DFT results

Crystal & Symmetry & System & Method & Remark & Result \\
\hline
ZrO₂ with the monoclinic P21/c structure and 6.25% cationic substitution by C & - & zero external stress, random alloy modelled by one Zr₃₀C₂O₆₄ SQS & HSE06 & not checked against measurements & calculated bandgap energy (counting any defect levels) 5.46 eV \\
isolated Sb adatom on Mo(110) & - & - & PBEsol & the same calculation in r2SCAN+rVV10 missed its lab check on barriers & lowest-barrier direction's hop activation energy 0.594 eV \\
amorphous In-Ga-Zn-O (In:Ga:Zn = 2:1:1) & - & O atom (neighbours Ga at 1.86 Å (which has 4 O), Zn at 2.04 Å (5 O), In at 2.18 Å (6 O), In at 2.46 Å (6 O)), no defects, quench #7 & r2SCAN ΔSCF & not checked against measurements; a learned potential made the glass & oxygen 1s core-level binding energy minus its mean value in the film without defects -0.34 eV \\
monoclinic HfO₂ & P2₁/c & substitutional B impurity at the Hf site, total spin moment of 2 μB in the +1 charge state and 1 μB in the 0 charge state & HSE06 & it has rearranged away from the named sites; the same atoms are lower as another defect; such energies were too low in their lab check & vertical luminescence energy for conduction-band electron capture, initial defect charge +1 3.95 eV \\
V & Im-3m & bound vacancy–oxygen pair, oxygen with 5 V in its first coordination shell & RPBE on rescaled r2SCAN geometries & not checked against measurements; run without spin, though r2SCAN would give the crystal moments & interstitial O–vacancy binding energy without zero-point correction (positive = attractive) 0.47 eV; energy released when the vacancy captures an interstitial O atom (positive if exothermic, with r²SCAN zero-point correction) 0.47 eV \\
monoclinic ZrO₂ & - & O self-interstitial paired with a substitutional Si impurity at the Zr site, most stable configuration of each charge state & DD-r2SCAN & not checked against measurements & ΔV_rel (q = -2, EF = EV) -2.1 Å3; relaxation volume ΔV_rel of the -2 charge state, Fermi energy at the conduction band edge -2.7 Å3; linear strain dependence of the formation energy under in-plane biaxial tension on (001), defect charge -2, Fermi level pinned at the valence band edge 40 meV/%; ∂E_form/∂ε for [100] uniaxial loading with free lateral relaxation, tensile strain positive, charge -2, Fermi energy at the VBM -25 meV/% \\
freestanding (0001)-oriented film of wurtzite GaN (P63mc, 4 cation layers thick) & - & 2×2 cell, adsorbates: OH⁻ (positive face) and H⁺ (negative face), coverage 3 per 35 Å² on each face & r2SCAN+rVV10 & not checked against measurements & average cation Bader charge in cation layer 1 (counted from the positive polar surface) 1.74 e; average cation Bader charge in cation layer 2 (counted from the positive polar surface) 1.66 e; average cation Bader charge in cation layer 3 (counted from the positive polar surface) 1.62 e; average cation Bader charge in cation layer 4 (counted from the positive polar surface) 1.63 e \\
tellurium-doped 4H-SiC (P6_3mc) containing 3.0×10²¹ cm⁻³ of substitutional Te_C (6.25% of that sublattice) & - & dopants: neutral and periodic, site: hexagonal, neighbors: 4 Si, lattice: undoped r2SCAN, site symmetry: 3m, SOC: off & r2SCAN & not checked against measurements; another form is close in energy, and other methods may prefer it; the conduction band edge is ill-defined & shift on doping of the fourth-lowest level into which the conduction band edge splits 0.267 eV; spectral weight of the fourth-lowest level into which the conduction band edge splits 26 % \\